Computed values

AgCaCoH6 [F-43m] by LAK => average electron effective mass 0.84 m0
IrPtAl2 [Pmmm] by DFT-HSE06 => E_f -1.12 eV/atom